Simulation summary

LaYGe3 in Pmma was studied in DFT (r2SCAN), where its theoretical band gap equals 0.0 eV.
K2Hg6S7 in P-421m was studied in HSEsol, where its theoretical band gap equals 2.0 eV. When it is measured, the band gap is 1.51 eV.
tetragonal NaAlS2 in I-42d, tetragonal was studied in hybrid DFT (HSE06), where its theoretical band gap equals 4.8 eV.
Within hybrid DFT (HSE06), monoclinic Au2P5 in C2/m, monoclinic is found to have a theoretical band gap of 0.6 eV.